Computed values

nickel disilicide in Fm-3m, V_Ni-V_Si divacancy
functional: PBEsol
remark: the same calculation in r2SCAN missed its lab check on diffusion in compounds; which defect holds an off-stoichiometry is unsure
activation energy for diffusion (formation + migration), stoichiometric crystal at 300 °C: 2.98 eV

iridium monosilicide in Pnma, native Si interstitial
functional: PBEsol
remark: the same calculation in r2SCAN missed its lab check on diffusion in compounds; the perfect crystal would probably distort at 0 K; a lower path may exist; the crystal distorts easily, so it may depend on the cell; may not be converged with the cell's size
diffusion activation energy Q along the a axis, defect formation plus migration, stoichiometric composition at 300 °C: 4.27 eV